Calculated properties

According to ωB97M-V//ωB97X-D3(BJ), the gas-phase DEA reaction FeF(CO)₄ + e⁻ → Fe(CO)₄⁻ + F (remark: not checked against measurements; far from the other functionals) has a thermochemical onset at 0 K of 2.04 eV.
At the PBE0-D3(BJ)//ωB97X-D3(BJ) level, gas-phase negative ion formation via e⁻ + SiHCl₃ → SiHCl₂ + Cl⁻ (remark: not checked against measurements) shows a thermochemical onset at 0 K of 1.09 eV.
According to ωB97M-V//ωB97X-D3(BJ), the gas-phase dipolar dissociation e⁻ + Ru(CO)₅ → Ru(CO)₄⁻ + CO⁺ + e⁻ (remark: not checked against measurements; far from the other functionals) has a thermochemical onset at 0 K of 13.80 eV.
According to PBE0-D3(BJ)//ωB97X-D3(BJ), the gas-phase dissociative electron attachment e⁻ + GeMeF2 → GeMeF + F⁻ (remark: not checked against measurements) has a thermochemical onset at 0 K of 0.63 eV.
According to B2GP-PLYP-D3(BJ)//ωB97X-D3(BJ), the gas-phase dissociative ionization e⁻ + Ta(SiMe3)Cl4 → TaCl4 + SiMe3⁺ + 2 e⁻ (remark: not checked against measurements) has a thermochemical onset at 0 K of 8.46 eV.
At the PBE0-D3(BJ)//ωB97X-D3(BJ) level, the gas-phase dissociative ionization e⁻ + TaCl4(OH) → TaCl4⁺ + OH + 2 e⁻ (remark: not checked against measurements) shows a thermochemical onset at 0 K of 11.40 eV.
At the PBE0-D3(BJ)//ωB97X-D3(BJ) level, the gas-phase dissociative ionization e⁻ + SiHFClI → SiFClI + H⁺ + 2 e⁻ (remark: not checked against measurements) shows a thermochemical onset at 0 K of 17.28 eV.
According to PBE0-D3(BJ)//ωB97X-D3(BJ), the gas-phase dissociative ionization e⁻ + AlH2(iPr) → AlH(iPr) + H⁺ + 2 e⁻ (remark: not checked against measurements) has a thermochemical onset at 0 K of 16.98 eV.